Calculated properties

Calculations on monoclinic Ge₂HfCl₇F in No. 8 with r2SCAN+rVV10 yield a d_avg (Hf site to first-shell neighbours) of 1.912 Å.